Computed values

r2SCAN+rVV10 gives a t-HfO₂ (100) slab in vacuum (P42/nmc, 16 cation layers) (indices based on a 3.6 × 3.6 × 5.2 Å unit cell, bare surfaces) (remark: not checked against measurements; the k-mesh can miss a band edge) an E_ea relative to the bulk conduction-band edge (mean of both sides) of 1.03 eV.
one-shot HSE06 on r2SCAN+rVV10 orbitals and geometries predicts that a free-standing (110) film of 5 cation layers cut from cubic (Fm-3m) ZrO2 (bare, held to its symmetry) (remark: not checked against measurements; keeps its phase only while its symmetry is held; the k-mesh can miss a band edge) has an E_ea relative to the bulk conduction-band edge (mean of both sides) of 1.26 eV.